First-principles data

According to RPBE, N interstitial solute at the Sigma 3 (112) symmetric tilt grain boundary with [1-10] tilt axis in CsCl-type RhAl (one solute atom per 0.87 nm²) (remark: not checked against measurements) has an interstitial segregation energy from bulk RhAl at the lowest-energy segregation site (negative if exothermic) of -1.83 eV.